Calculated properties

According to r2SCAN+rVV10, Hg3PCl3 (space group P-3m1) has an average QTAIM charge of Hg of 0.59 e, an average QTAIM charge of P of -0.08 e and an average QTAIM charge of Cl of -0.57 e. According to r2SCAN meta-GGA, La2Ru2Zn (space group C2/c) has an average QTAIM charge of La of 1.15 e, an average QTAIM charge of Ru of -1.07 e and an average QTAIM charge of Zn of -0.15 e. According to r2SCAN meta-GGA, ordered Pd3Sn0.75Si0.25 (space group P4/mmm) has an average QTAIM charge of Pd of -0.27 e, an average QTAIM charge of Sn of 0.87 e and an average QTAIM charge of Si of 0.61 e. According to r2SCAN meta-GGA, Pt2Ga (space group Pnma) has an average QTAIM charge of Pt of -0.48 e and an average QTAIM charge of Ga of 0.95 e. According to r2SCAN meta-GGA, BaCu4SbP2 (space group P4/mmm) has an average QTAIM charge of Ba of 1.36 e, an average QTAIM charge of Cu of 0.16 e, an average QTAIM charge of Sb of -0.08 e and an average QTAIM charge of P of -0.95 e. According to r2SCAN meta-GGA, Ni2AgGa (space group P4/mmm) has an average QTAIM charge of Ni of -0.09 e, an average QTAIM charge of Ag of -0.24 e and an average QTAIM charge of Ga of 0.42 e. At the r2SCAN meta-GGA level, La2PdGa3Al4 (space group P-4m2) shows an average QTAIM charge of La of 1.42 e, an average QTAIM charge of Pd of -1.94 e, an average QTAIM charge of Ga of -1.75 e and an average QTAIM charge of Al of 1.09 e. At the r2SCAN+U level, La2MgCrO6 (space group P-1) shows an average QTAIM charge of La of 2.15 e, an average QTAIM charge of Mg of 1.75 e, an average QTAIM charge of Cr of 2.08 e and an average QTAIM charge of O of -1.35 e. At the r2SCAN meta-GGA level, Hf5Fe6Al (space group Immm) shows an average QTAIM charge of Hf of 1.34 e, an average QTAIM charge of Fe of -1.32 e and an average QTAIM charge of Al of 1.24 e. At the r2SCAN meta-GGA level, HfNiGa (space group P-62c) shows an average QTAIM charge of Hf of 1.60 e, an average QTAIM charge of Ni of -1.23 e and an average QTAIM charge of Ga of -0.37 e. At the r2SCAN meta-GGA level, ScCo3Si2 (space group P6/mmm) shows an average QTAIM charge of Sc of 1.67 e, an average QTAIM charge of Co of -0.68 e and an average QTAIM charge of Si of 0.18 e. According to r2SCAN+rVV10, C26H20MnN10O4S2 (space group P-1) has an average QTAIM charge of Mn of 1.58 e, an average QTAIM charge of C of 0.38 e, an average QTAIM charge of O of -1.22 e, an average QTAIM charge of N of -1.12 e, an average QTAIM charge of H of 0.21 e and an average QTAIM charge of S of 0.19 e. According to r2SCAN+U, LaMnF7 (space group P21/c) has an average QTAIM charge of La of 2.44 e, an average QTAIM charge of Mn of 2.31 e and an average QTAIM charge of F of -0.68 e. According to r2SCAN meta-GGA, ZrMn (space group Fd-3m) has an average QTAIM charge of Zr of 0.75 e and an average QTAIM charge of Mn of -0.75 e. According to r2SCAN+rVV10, C12H9NO3S2 (space group P-1) has an average QTAIM charge of C of 0.28 e, an average QTAIM charge of H of 0.08 e, an average QTAIM charge of O of -1.15 e, an average QTAIM charge of N of -1.29 e and an average QTAIM charge of S of 0.30 e. At the r2SCAN meta-GGA level, Y3Mg9Rh2 (space group Immm) shows an average QTAIM charge of Y of 1.25 e, an average QTAIM charge of Mg of 0.72 e and an average QTAIM charge of Rh of -4.70 e. At the r2SCAN meta-GGA level, La2Ag2O2TeS (space group P4mm) shows an average QTAIM charge of Ag of 0.23 e, an average QTAIM charge of La of 2.05 e, an average QTAIM charge of O of -1.35 e, an average QTAIM charge of Te of -0.82 e and an average QTAIM charge of S of -1.05 e. At the r2SCAN+U level, CrOF (space group P21/m) shows an average QTAIM charge of Cr of 1.93 e, an average QTAIM charge of O of -1.20 e and an average QTAIM charge of F of -0.72 e. At the r2SCAN meta-GGA level, Pd2CuZn3 (space group P-3m1) shows an average QTAIM charge of Pd of -0.57 e, an average QTAIM charge of Cu of -0.04 e and an average QTAIM charge of Zn of 0.39 e. According to r2SCAN meta-GGA, Sm4Mg7Ge6 (space group C2/m) has an average QTAIM charge of Sm of 1.41 e, an average QTAIM charge of Mg of 1.49 e and an average QTAIM charge of Ge of -2.68 e. At the r2SCAN meta-GGA level, PtAuSn6 (space group C2/m) shows an average QTAIM charge of Pt of -1.23 e, an average QTAIM charge of Au of -0.99 e and an average QTAIM charge of Sn of 0.37 e. According to r2SCAN meta-GGA, ordered Hf0.5Ti0.5Au (space group P4mm) has an average QTAIM charge of Hf of 1.02 e, an average QTAIM charge of Ti of 1.07 e and an average QTAIM charge of Au of -1.05 e. At the r2SCAN meta-GGA level, FeCoP2 (space group Pmn21) shows an average QTAIM charge of Fe of 0.36 e, an average QTAIM charge of Co of 0.21 e and an average QTAIM charge of P of -0.28 e. At the r2SCAN+rVV10 level, C7H13N3O3 (space group P-1) shows an average QTAIM charge of C of 0.79 e, an average QTAIM charge of H of 0.17 e, an average QTAIM charge of O of -1.28 e and an average QTAIM charge of N of -1.29 e.